{"compound": "Mg2Cd2HgTe5", "space_group": "Imm2", "system": "+0.8% biaxial strain in the (100) plane", "method": "DFT (PBEsol)", "remark": "without LO-TO splitting", "ω_max(Γ) [cm^-1]": 246}